We ran GGA-PBEsol on CuMgAsCl in #119 (remark: doubtful: it includes the strain energy of another functional's geometry) and found that its formation enthalpy is -0.44 eV per atom.

When TaIrCo2 in P4/mmm is calculated with r²SCAN (remark: doubtful: it includes the strain energy of another functional's geometry), the formation enthalpy is -0.30 eV per atom.

We ran r²SCAN on PtCo₂HfSi₄ in #6 (remark: doubtful: it includes the strain energy of another functional's geometry) and found that its formation enthalpy is -0.37 eV per atom.

We ran r2SCAN+rVV10 on NiPt₂Pd₃Ge₃ in #6 (remark: doubtful: it includes the strain energy of another functional's geometry) and found that its formation enthalpy is -0.46 eV per atom.

When WTaTi₂N₄ in #156 is calculated with MACE-MPA-0 (machine-learned potential), the formation enthalpy is -1.09 eV per atom.

We ran r2SCAN+D3(BJ) on AlB₃Sb₄ in #12 and found that its formation enthalpy is 0.38 eV per atom.

When MoSnTi₂S₈ in #12 is calculated with MACE-MPA-0 (machine-learned potential), the formation enthalpy is -0.85 eV per atom.

When SnIn₂ZnO₆ in #187 is calculated with GGA-PBEsol, the formation enthalpy is -1.49 eV per atom.

When Co₃NiSi₈ in #65 is calculated with GGA-PBE (remark: doubtful: it includes the strain energy of another functional's geometry), the formation enthalpy is -0.45 eV per atom.

We ran GGA-PBE on Hf₄C₃N in #166 and found that its formation enthalpy is -1.30 eV per atom.

We ran PBE+D3(BJ) on ordered ReS₁.₂₅Se₀.₇₅ in #156 and found that its formation enthalpy is -0.29 eV per atom.

When Al₂GaBP₄ in #6 is calculated with MACE-MPA-0+D3(BJ) (machine-learned potential), the formation enthalpy is -0.31 eV per atom.

We ran GGA-PBEsol on Ag₂MgSiS₄ in #1 and found that its formation enthalpy is -0.65 eV per atom.

When cubic Laves phase Rh₂Sr is calculated with PET-MAD-S 1.6 (machine-learned potential), the formation enthalpy is -0.29 eV per atom.

We ran LAK on Pt₃FeMn₂ in #47 (remark: not the ground state; doubtful: it includes the strain energy of another functional's geometry) and found that its formation enthalpy is -0.53 eV per atom.

We ran PW91 on ScLaSi₂O₇ in #5 (remark: doubtful: it includes the strain energy of another functional's geometry) and found that its formation enthalpy is -3.17 eV per atom.

When WCdMg₂Se₆ in #44 is calculated with optB88-vdW (remark: doubtful: it includes the strain energy of another functional's geometry), the formation enthalpy is -0.44 eV per atom.

We ran GGA-PBEsol on GeSnO₃ in #221 and found that its formation enthalpy is -1.06 eV per atom.

When Pd₂SrAs₂ in #139 is calculated with GGA-PBE (remark: doubtful: it includes the strain energy of another functional's geometry), the formation enthalpy is -0.76 eV per atom.

We ran BLYP on NbTi2Si6 in C222 (remark: doubtful: it includes the strain energy of another functional's geometry) and found that its formation enthalpy is -0.22 eV per atom.

We ran GGA-PBE on Sc₂BC₂ in #139 and found that its formation enthalpy is -0.62 eV per atom.

We ran DFT-LDA on HfMoSe4 in P2/m (remark: doubtful: it includes the strain energy of another functional's geometry) and found that its formation enthalpy is -0.84 eV per atom.

When Cr₂WTiC₂ in #99 is calculated with r²SCAN (remark: doubtful: it includes the strain energy of another functional's geometry), the formation enthalpy is -0.27 eV per atom.

When NiHfGe₂Si₂ in #5 is calculated with GGA-PBE (remark: doubtful: it includes the strain energy of another functional's geometry), the formation enthalpy is -0.05 eV per atom.

When Al₂AgCo₂ in #139 is calculated with SevenNet-l3i5 (machine-learned potential) (remark: doubtful: it relaxed to a cell whose proportions differ from the given one's by over 8%), the formation enthalpy is -0.32 eV per atom.

When HfGa₂SrO₆ in #155 is calculated with GGA-PBEsol, the formation enthalpy is -2.50 eV per atom.

When CuLiSi₂ in #63 is calculated with GGA-PBEsol (remark: doubtful: it includes the strain energy of another functional's geometry), the formation enthalpy is -0.11 eV per atom.

When CuIn2Sn2 in I4/mmm is calculated with rSCAN (remark: doubtful: it includes the strain energy of another functional's geometry), the formation enthalpy is 0.14 eV per atom.

We ran vdW-DF-C09 on MnTlCs₂H₆ in #225 and found that its formation enthalpy is -0.17 eV per atom.

When PbSr₃F₈ in #221 is calculated with SevenNet-0 (machine-learned potential), the formation enthalpy is -3.54 eV per atom.

When Ca₂SbF in #123 is calculated with RPBE, the formation enthalpy is -2.13 eV per atom.

We ran GGA-PBEsol on TaPt₆GeSi in #174 and found that its formation enthalpy is -0.45 eV per atom.